{"compound": "amorphous indium-zinc oxide (1:3 In:Zn)", "system": "In atom (bonded to 6 O and 1 H; to 6 O without the defect; 2.09 Å from the defect) at an O vacancy holding one H (charge -1; as H on metal; the missing O was bonded to 1 In and 3 Zn; nearest metals In at 1.4 Å, Zn at 1.8 Å, Zn at 2.1 Å, Zn at 2.7 Å and Zn at 3.3 Å)", "method": "LAK on r²SCAN geometries", "remark": "such values missed their lab check, which had only other elements; a learned potential made the glass; it may ionize in a larger cell; metals trap two of the electrons, and in HSE06 such forms are almost never as stable as charge +1", "¹¹⁵In quadrupole coupling C_Q (eQV_zz/h) [MHz]": 110}
{"compound": "clean TiC(100) surface with an adsorbed Ru_5 cluster", "system": "without surface reaction", "method": "r²SCAN+rVV10", "remark": "this method missed its lab check", "energy of the heaped or upright form less the flat-lying form [eV]": 0.50}
{"compound": "gas-phase reaction Hf(NHtBu)(OMe)3 → Hf(OMe)3 + NHtBu", "method": "ωB97M-V//PBE0-D3(BJ)", "remark": "not checked against measurements", "ΔH_diss(298 K) of the bond [kJ/mol]": 410.6, "reaction free energy at 298 K and 1 bar [kJ/mol]": 345, "reaction free energy at 500 K and 1 bar [kJ/mol]": 297, "reaction free energy at 700 K and 1 bar [kJ/mol]": 249}
{"compound": "a 4-atom Ni cluster on bare monoclinic HfO2(-111)", "system": "unreacted with the surface", "method": "rev-vdW-DF2", "remark": "the same calculation in r2SCAN+rVV10 missed its lab check", "energy of the heaped or upright form less the flat-lying form [eV]": -0.38}
{"compound": "bare (110)-oriented molybdenum surface", "system": "Cl atom (bonded to Hf, and to 3 Mo of the surface; one of 2 alike) of intact adsorbed HfCp2Cl2, surface coverage 0.89 nm⁻²", "method": "r²SCAN on r²SCAN+rVV10 geometries", "remark": "at best metastable, as a reacted form is lower", "ground-state Bader charge of Cl [e]": -0.72, "QTAIM charge of Cl in the presence of the core hole, including the hole's charge [e]": -0.17, "Bader electrons gained by the adsorbate upon core-hole creation (overestimates the charge transfer)": 0.59, "spread of initial-state Cl 2p3/2 binding-energy shifts over like sites (maximum minus minimum) [eV]": 0.09}
{"compound": "formation of H2O and SiF(OH)(SiH3)(OSiH3) from H2O2 and SiF(OH)(SiH3)2 in aqueous solution", "system": "1 M undissociated species in pure water, implicit solvent only", "method": "ωB97M-V/C-PCM//B3LYP-D4", "remark": "checked against only a few measurements", "reaction free energy at 25 °C [kJ/mol]": -549.8}
{"compound": "zinc-blende Ge0.5Si0.5", "space_group": "F-43m, #216", "system": "substitutional zirconium on the silicon site", "method": "DD-RSH-CAM", "closest zirconium–germanium distance, charge state 0 [angstrom]": 2.55, "distance of the Zr atom from the lattice site, charge 0 [angstrom]": 1.09}
{"compound": "Si3N4", "space_group": "P63/m", "system": "β-Si3N4-type structure, in shear on (01-10) along [0001], other stresses relaxed", "method": "GGA-PBEsol", "remark": "not checked against measurements", "shear strain (engineering) at peak stress [%]": 22.8}